First-principles data

- K4IrO4 (C2/m, no. 12), nitrogen on the oxygen site, 1/16 substitution: HSE06 computed largest gap near E_F 2.112 eV, computed energy gap between occupied and unoccupied states 2.112 eV, total spin magnetic moment of the cell 9 Bohr magnetons
- Si3CGe2 (C222_1, no. 20): DD-RSH-CAM computed largest gap near E_F 0.764 eV, computed energy gap between occupied and unoccupied states 0.764 eV
- BaSr3O4 (Pm-3m, no. 221), sulfur on the oxygen site (next to 6 Sr), 1/16 substitution: AM05 computed largest gap near E_F 2.430 eV, computed energy gap between occupied and unoccupied states 2.430 eV
- sulphotsumoite (Bi3Te2S), antimony on the bismuth site (next to 6 Te), 1/18 substitution: SCAN0 (remark: doubtful) computed largest gap near E_F 0.470 eV, computed energy gap between occupied and unoccupied states 0.470 eV
- Sb2STe2, arsenic on the tellurium site (site 1 of 4) in a sheet, 1/8 substitution: HSE06 computed largest gap near E_F 0.982 eV, computed energy gap between occupied and unoccupied states 0.000 eV
- Mg2CdZn2Se5 (I-4m2), neutral Mg vacancy, 30-atom cell: PBEsol (remark: doubtful: the moment doesn't fit the electron count, so bands are partly filled on this k-mesh) computed largest gap near E_F 1.295 eV, computed energy gap between occupied and unoccupied states 0.000 eV
- La2Cd2PSbO2 (P4mm, no. 99): HSE06 computed largest gap near E_F 1.416 eV, computed energy gap between occupied and unoccupied states 1.416 eV
- NaAg2SbBr6 (R3), neutral Ag vacancy (site 2 of 2), 30-atom cell: r2SCAN+D3(BJ)-ATM (remark: doubtful: the moment doesn't fit the electron count, so bands are partly filled on this k-mesh) computed largest gap near E_F 2.453 eV, computed energy gap between occupied and unoccupied states 0.000 eV
- Y2Sc5GaN8 (C222, no. 21): r²SCAN computed largest gap near E_F 0.736 eV, computed energy gap between occupied and unoccupied states 0.736 eV
- Al2AsSb (Pm), In substituting for Al (site 1 of 6), 1 in 12: HSE06 computed largest gap near E_F 1.190 eV, computed energy gap between occupied and unoccupied states 1.190 eV
- InGa2AlP4 (I-4, no. 82): PBEsol+D3(BJ) computed largest gap near E_F 1.561 eV, computed energy gap between occupied and unoccupied states 1.561 eV
- Hf2ZrTiO8 (P-42m, no. 111), neutral oxygen-site vacancy (3-fold site), calculated in a cell of 24 atoms: r²SCAN computed largest gap near E_F 2.814 eV, computed energy gap between occupied and unoccupied states 0.486 eV